orthorhombic Y6NiTl2 intermetallic (Immm, No. 71) by DFT-r2SCAN => net magnetic moment μ 0.00 Bohr magnetons per atom
monoclinic O6 Sb2 U1 (C2/m, No. 12) by HISS => calculated HISS band gap 3.31 eV, calculated HISS minimum direct gap minus fundamental gap 0.00 eV